First-principles data

With r²SCAN, we obtain for the (110) Mn<sub>3</sub>GaGe<sub>4</sub> surface (space group P-4n2, #118) a surface energy of 0.95 J/m2.

Calculations on the (112) surface of BaHgSe2 (space group Cmc21) with r2SCAN+rVV10 yield a surface energy of 0.50 J/m2.

Calculations on the (151) surface of YPd4HgCd (space group Cmmm) with LDA yield a surface energy of 1.48 J/m2.

Calculations on the (01-15) surface of Sr6Mg2Sb2Te5 (space group P-3m1) with r2SCAN+rVV10 yield a surface energy of 0.62 J/m2.

Calculations on the (112) Ta<sub>2</sub>Os surface (space group I4/mmm, #139) with r²SCAN yield a surface energy of 2.95 J/m2.

Calculations on the (100) δ-HfN surface with r²SCAN yield a surface energy of 1.67 J/m2.

With r²SCAN, we obtain for the (310) Mg<sub>11</sub>Zn<sub>4</sub>VSe<sub>16</sub> surface (space group I4/mmm, #139) a surface energy of 0.48 J/m2.

With r2SCAN+rVV10, we obtain for the (010) MnSn<sub>3</sub>O<sub>8</sub> surface (space group Pmmm, #47) (remark: may be polar) a surface energy of 1.59 J/m2.

With r²SCAN, we obtain for the (33-1) MgZn<sub>2</sub>Te<sub>3</sub> surface (space group Cc, #9) a surface energy of 0.33 J/m2.

With GGA-PBEsol, we obtain for the (116) ThCr2Si2-type SrCo<sub>2</sub>Si<sub>2</sub> surface (ISPIN = 1) a surface energy of 1.55 J/m2.

With r²SCAN, we obtain for the (113) ordered TiOs<sub>2</sub>Sn<sub>0.5</sub>Si<sub>0.5</sub> surface (space group P4/mmm, #123) a surface energy of 2.61 J/m2.

With r2SCAN+rVV10, we obtain for the (201) BaCuSi surface (space group P2<sub>1</sub>3, #198) a surface energy of 0.85 J/m2.

Calculations on the (0001) Ta<sub>2</sub>Sb<sub>3</sub>S<sub>4</sub> surface (space group P-3m1, #164) with r2SCAN+D4 yield a surface energy of 0.18 J/m2.

Calculations on the (100) surface of Zn3BeTe4 (space group Pmn21) with r2SCAN+rVV10 yield a surface energy of 0.42 J/m2.

Calculations on the (1-10) Cu<sub>2</sub>Te<sub>2</sub>Se surface (space group P-1, #2) with r²SCAN yield a surface energy of 0.14 J/m2.

With r²SCAN, we obtain for the (211) surface of Ba3GaO (space group Pm-3m) a surface energy of 0.45 J/m2.

With r²SCAN, we obtain for the (10-1) MoZn<sub>4</sub>In<sub>7</sub>Sn<sub>4</sub>P<sub>15</sub>Cl surface (space group P1, #1) a surface energy of 0.67 J/m2.

With r2SCAN+rVV10, we obtain for the (0001) SbS<sub>2</sub> surface (space group P-3m1, #164) a surface energy of 0.16 J/m2.

With r²SCAN, we obtain for the (112) ordered In<sub>0.5</sub>Al<sub>0.5</sub>Cl<sub>2</sub> surface (space group I4<sub>1</sub>/a, #88) a surface energy of 0.08 J/m2.

Calculations on the Ni$_2$TbP (110) surface (space group Pnma) (without spin polarization) with r²SCAN yield a surface energy of 1.30 J/m2.

With r2SCAN+rVV10, we obtain for the (0001) surface of SnTaS2 (space group P63/mmc) a surface energy of 0.58 J/m2.

With r²SCAN, we obtain for the (201) Cd<sub>15</sub>PbGe<sub>8</sub>Si<sub>8</sub>P<sub>32</sub> surface (space group P-4, #81) (remark: may be polar) a surface energy of 0.82 J/m2.

With r²SCAN, we obtain for the (100) V<sub>2</sub>TeO<sub>7</sub> surface (space group P2<sub>1</sub>2<sub>1</sub>2<sub>1</sub>, #19) (remark: perhaps lowered by a distortion) a surface energy of 0.26 J/m2.

Calculations on the (310) surface of NaCaBiWO6 (space group Pna21) with r²SCAN yield a surface energy of 0.50 J/m2.